Simulation summary

Crystal & Symmetry & System & Theory & Volume [Å³ per atom] \\
\hline
tetragonal NiCoGe$_4$ & #123 & - & PET-OMat-S (machine-learned potential) & 15.2 \\
Ti2Mo2CN & Imm2 & - & PET-OMAD-S (machine-learned potential) & 12.2 \\
Co6NiPd & Pmn21 & 2 + 2 superlattice & SevenNet-l3i5 (machine-learned potential) & 11.5 \\
LiAlPI & P63mc & - & MACE-MPA-0 (machine-learned potential) & 26.9 \\